Simulation summary

Mn4SnSb3 in P-6m2, no. 187; DFT-r2SCAN; excess volume of the spin-polarised over the non-spin-polarised state 23.08 %; magnetic deformation ΣM 8.19 %